Within WC, TaZr3C2N2 (space group R-3m, rhombohedral) (ε_biax = +3% in the (0001) plane) is found to have a DOS near E_F (about ±0.2 eV) of 0.318 states/eV per atom.